## ferroelectric lithium tantalate in R3c
r2SCANh results
static dielectric constant: 36.0
measured: static permittivity = 45 (single crystal)

## Zn2CoTeO6 in C2/c
r2SCAN+U results
volume: 11.5 Å³ per atom

## Hf-Ir-Cu compound Hf3IrCu2 in P-3m1
r2SCAN, with independent particles results
film's extinction coefficient k at 193 nm: 2.51
film's refractive index n at 193 nm: 1.96
thickness for an optical density of 3 at 193 nm: 42 nm

## dysprosium iridium germanide DyIrGe in Pnma
isotropic Eliashberg theory in r2SCAN results
superconducting temperature by isotropic Eliashberg theory: 0.1 K